First-principles data

- Ti3O5(SO3) (P1, triclinic): r²SCAN+U S–O nearest-neighbor distance 1.52 Å, Ti–O nearest-neighbor distance 1.79 Å
- InSnBr2Cl (Imm2, orthorhombic): r²SCAN+rVV10 In–Cl nearest-neighbor distance 2.63 Å, In–Sn nearest-neighbor distance 2.94 Å, Sn–Br nearest-neighbor distance 2.99 Å
- U2N3H (C2/m, monoclinic): r2SCAN U–N nearest-neighbor distance 2.20 Å, U–H nearest-neighbor distance 2.32 Å
- Sr2IrZn2 (C2/m, monoclinic): r2SCAN Ir–Zn nearest-neighbor distance 2.45 Å, Sr–Zn nearest-neighbor distance 3.10 Å, Sr–Ir nearest-neighbor distance 3.11 Å
- InIrCl6 (C2, monoclinic): r²SCAN+rVV10 Ir–Cl nearest-neighbor distance 2.35 Å, In–Cl nearest-neighbor distance 2.53 Å
- mercury(II) sulfide (Pmmn, orthorhombic): r²SCAN+rVV10 Hg–S nearest-neighbor distance 2.50 Å
- Na2ScPuS4 (P2/m): r2SCAN Sc–S nearest-neighbor distance 2.62 Å, Pu–S nearest-neighbor distance 2.77 Å, Na–S nearest-neighbor distance 2.85 Å
- CsLa(SeO3)2 (C2/c): r2SCAN Se–O nearest-neighbor distance 1.69 Å, La–O nearest-neighbor distance 2.48 Å, Cs–O nearest-neighbor distance 2.98 Å